First-principles data

At the PBEsol, fully quasi-harmonic level, CaCeHg2 [Fm-3m] shows a full-QHA αV/3 at 300 K (PBEsol) of 17.3 ppm/°C. At the PBEsol, fully quasi-harmonic level, L12 HfAl3 [Pm-3m] shows a full-QHA αV/3 at 300 K (PBEsol) of 12.3 ppm/°C. According to PBEsol, fully quasi-harmonic, Al has a full-QHA αV/3 at 300 K (PBEsol) of 22.9 ppm/°C. As measured, it has a linear thermal expansion coefficient of 24 10⁻⁶/K (fibre). According to PBEsol, fully quasi-harmonic, gamma TiAl has a full-QHA αV/3 at 300 K (PBEsol) of 9.8 ppm/°C. When TiAl (L1_0, P4/mmm) is measured, the linear thermal expansion coefficient is 11 10⁻⁶/K.